Simulation summary

When the gas-phase reaction RhH(PF3)4 → RhH(PF3)3 + PF3 is calculated with ωB97M-V//PBE0-D3(BJ) (remark: not checked against measurements), the Gibbs free energy change of the reaction at 500 K and 1 bar is 25 kJ/mol and the Gibbs free energy change of the reaction at 700 K and 1 bar is -16 kJ/mol.